Calculated properties

PBEsol, with HSE06's band energies gives cotunnite-type BaBrCl a momentum relaxation time of holes of 1 fs, a hole mobility from full matrix elements, along the best axis of 1 cm²/(V s), a size of the Seebeck coefficient with 10¹⁸ holes per cm³, by that model of 670 μV/K, a holes' density-of-states mass on HSE06's bands of 5.61 mₑ, a weighted electron mobility, the mobility times the density-of-states mass to the power 3/2 of 6 cm²/(V s) and a weighted hole mobility, the mobility times the density-of-states mass to the power 3/2 of 8 cm²/(V s).
PBEsol, with HSE06's band energies predicts that BaCdOTe in #186 has a momentum relaxation time of holes of 10 fs, a hole mobility along c, where the crystal is tetragonal, trigonal or hexagonal of 4 cm²/(V s), a hole mobility from full matrix elements, along the best axis of 59 cm²/(V s), a size of the Seebeck coefficient with 10¹⁸ holes per cm³, by that model of 420 μV/K, a holes' density-of-states mass on HSE06's bands of 0.67 mₑ and an electron mobility in the basal plane, where the crystal is tetragonal, trigonal or hexagonal of 210 cm²/(V s).
PBEsol, with HSE06's band energies predicts that Zn2GeSe4 in I-42m has a momentum relaxation time of holes of 19 fs, a hole mobility along c, where the crystal is tetragonal, trigonal or hexagonal of 42 cm²/(V s), a hole mobility from full matrix elements, along the best axis of 42 cm²/(V s), a size of the Seebeck coefficient with 10¹⁸ holes per cm³, by that model of 500 μV/K, a holes' density-of-states mass on HSE06's bands of 1.16 mₑ and an electron mobility in the basal plane, where the crystal is tetragonal, trigonal or hexagonal of 410 cm²/(V s).
PBEsol, with HSE06's band energies gives Y₂O₂Se in #164 a momentum relaxation time of holes of 13 fs, a hole mobility along c, where the crystal is tetragonal, trigonal or hexagonal of 7 cm²/(V s), a hole mobility from full matrix elements, along the best axis of 45 cm²/(V s), a size of the Seebeck coefficient with 10¹⁸ holes per cm³, by that model of 440 μV/K, a holes' density-of-states mass on HSE06's bands of 0.96 mₑ and an electron mobility in the basal plane, where the crystal is tetragonal, trigonal or hexagonal of 53 cm²/(V s).